[HSE06] Y6PdS4 in Cmcm: theoretical VBM–CBM gap = 0.00 eV
[GW (G0W0 from r2SCAN)] Cd₂HgTe₃ in Cc: theoretical VBM–CBM gap = 1.05 eV
[HSE06] C₁₂H₈O₄ in P1̄: theoretical VBM–CBM gap = 3.13 eV
[r2SCAN] FeLaP₂ in P4/nmm: theoretical VBM–CBM gap = 0.00 eV
[HSE06] Na₃Au(S₂O₃)₂·2H₂O in P2₁/c: theoretical VBM–CBM gap = 4.58 eV
[HSE06] CsI₆MnY in P312: theoretical VBM–CBM gap = 3.86 eV
[r2SCAN] Sc₂C (discandium carbide) in Pnnm: theoretical VBM–CBM gap = 0.00 eV
[HSE06] La2Pu2O7 in Fd-3m: theoretical VBM–CBM gap = 2.96 eV